When Al₃Cu₂Ti in Pm, #6 is calculated with PBEsol, the lowest zone-center optical phonon frequency (negative if imaginary) is 108.7 cm-1, the total EPC strength λ is 0.274 and the average distance an electron travels between collisions at 300 K is 10.24 nm. When Al₅Ir in Pmmm, #47 is calculated with PBEsol, the lowest zone-center optical phonon frequency (negative if imaginary) is 109.8 cm-1.